We ran r2SCAN meta-GGA on Al2 Ga1 In1 O6 (C2/c, #15) and found that its slope of Eg versus pressure is 49.2 meV/GPa, its computed change in band gap per unit volumetric strain is -6.13 eV, its computed volume deformation potential of the minimum direct band gap is -6.13 eV and its bulk modulus B is 125 GPa.
We ran r2SCAN meta-GGA on As1 Na3 S3 (P213, #198) and found that its slope of Eg versus pressure is 1.2 meV/GPa, its computed change in band gap per unit volumetric strain is -0.03 eV, its computed volume deformation potential of the minimum direct band gap is 0.16 eV and its bulk modulus B is 25.2 GPa.
When Cr1 Cu2 In1 O4 (P-3m1, #164) is calculated with r2SCAN+U, the slope of Eg versus pressure is 13.7 meV/GPa, the computed change in band gap per unit volumetric strain is -2.00 eV, the computed volume deformation potential of the minimum direct band gap is -3.49 eV, the volume dependence of the magnetic moment, ∂ln m/∂ln V is 0.37 and the bulk modulus B is 146 GPa.
When Ag3 As1 F8 (C222, #21) is calculated with r2SCAN+rVV10, the slope of Eg versus pressure is -142 meV/GPa, the computed change in band gap per unit volumetric strain is 2.09 eV, the computed volume deformation potential of the minimum direct band gap is 2.09 eV and the bulk modulus B is 14.8 GPa.
When Bi1 O3 Sb1 (Pnnm, #58) is calculated with r2SCAN+rVV10, the slope of Eg versus pressure is -57.3 meV/GPa, the computed change in band gap per unit volumetric strain is 1.79 eV, the computed volume deformation potential of the minimum direct band gap is 1.71 eV and the bulk modulus B is 31.3 GPa.
When Cd1 Cu2 Ge1 S2 Se2 (Fmm2, #42) is calculated with r2SCAN meta-GGA, the slope of Eg versus pressure is 51.1 meV/GPa, the computed change in band gap per unit volumetric strain is -3.57 eV, the computed volume deformation potential of the minimum direct band gap is -3.57 eV and the bulk modulus B is 70.0 GPa.
We ran r2SCAN+rVV10 on Ag2 Cs4 P1 Sb1 (Amm2, #38) and found that its slope of Eg versus pressure is -74.4 meV/GPa, its computed change in band gap per unit volumetric strain is 1.40 eV, its computed volume deformation potential of the minimum direct band gap is 0.83 eV and its bulk modulus B is 18.8 GPa.
When KVO2(SO4)·3H2O (P21, #4) is calculated with r2SCAN meta-GGA, the slope of Eg versus pressure is -6.9 meV/GPa, the computed change in band gap per unit volumetric strain is 0.21 eV, the computed volume deformation potential of the minimum direct band gap is 0.35 eV and the bulk modulus B is 30.5 GPa.
We ran r2SCAN meta-GGA on matlockite-type SrClF (P4/nmm, #129) and found that its slope of Eg versus pressure is -26.4 meV/GPa, its computed change in band gap per unit volumetric strain is 1.43 eV, its computed volume deformation potential of the minimum direct band gap is 1.43 eV and its bulk modulus B is 54.2 GPa. Experimentally, SrClF (P4/nmm) has a bulk modulus of 61 GPa.
When Ba3Al2Te6 (C2/c) is calculated with r2SCAN+rVV10, the slope of Eg versus pressure is -81.0 meV/GPa, the computed change in band gap per unit volumetric strain is 2.06 eV, the computed volume deformation potential of the minimum direct band gap is 2.06 eV and the bulk modulus B is 25.4 GPa.
We ran r2SCAN meta-GGA on Ca1 O10 S3 (P21/c, #14) and found that its slope of Eg versus pressure is 60.4 meV/GPa, its computed change in band gap per unit volumetric strain is -1.88 eV, its computed volume deformation potential of the minimum direct band gap is -1.83 eV and its bulk modulus B is 31.1 GPa.
We ran r2SCAN meta-GGA on Ge3 Sr7 (P63mc, #186) and found that its slope of Eg versus pressure is -32.1 meV/GPa, its computed change in band gap per unit volumetric strain is 0.72 eV, its computed volume deformation potential of the minimum direct band gap is -0.38 eV and its bulk modulus B is 22.5 GPa.
We ran r2SCAN meta-GGA on Mg3 Mo1 N3 (Cmcm, #63) and found that its slope of Eg versus pressure is -99.9 meV/GPa, its computed change in band gap per unit volumetric strain is 4.70 eV, its computed volume deformation potential of the minimum direct band gap is 2.99 eV, its volume dependence of the magnetic moment, ∂ln m/∂ln V is 4.73 and its bulk modulus B is 47.0 GPa.
We ran r2SCAN+rVV10 on Br3 Ca3 P1 (I4132, #214) and found that its slope of Eg versus pressure is -93.9 meV/GPa, its computed change in band gap per unit volumetric strain is 2.69 eV, its computed volume deformation potential of the minimum direct band gap is 2.19 eV and its bulk modulus B is 28.6 GPa.
We ran r2SCAN+rVV10 on C14H8Li2O4 (P21/c, #14) and found that its slope of Eg versus pressure is -28.2 meV/GPa, its computed change in band gap per unit volumetric strain is 0.51 eV, its computed volume deformation potential of the minimum direct band gap is 0.33 eV and its bulk modulus B is 18.1 GPa.
When Mn2SiSe4 olivine is calculated with r2SCAN meta-GGA, the slope of Eg versus pressure is -53.8 meV/GPa, the computed change in band gap per unit volumetric strain is 2.76 eV, the computed volume deformation potential of the minimum direct band gap is 2.76 eV, the volume dependence of the magnetic moment, ∂ln m/∂ln V is 0.16 and the bulk modulus B is 51.4 GPa.